Within PBEsol, the Ru adatom on pseudomorphic 2 ML Cu/Ir(111) (remark: not checked against measurements; the adatom is metastable, as it's lower once it enters or rearranges the surface; it's partly embedded in the top layer; the added element's arrangement is assumed) is found to have a hopping diffusion barrier in the easiest direction of 0.426 eV and a barrier for exchange with a surface atom of 0.102 eV.
Within PBEsol, a single Co adatom on Sn-substituted Mo(110) (Sn in 1/4 of the top layer) (remark: not checked against measurements; the added element's arrangement is assumed) is found to have a hopping diffusion barrier in the easiest direction of 1.099 eV.